DFT results

formula; symmetry; functional; remark; excess enthalpy over a mechanical mixture of Cm Cs₄Sb₃P₃ and Cm Cs₄Sb₃As₃ [meV atom⁻¹]
Cs₄Sb₃As₂P; Cm; r2SCAN; doubtful: it includes the strain energy of another functional's geometry; 1.200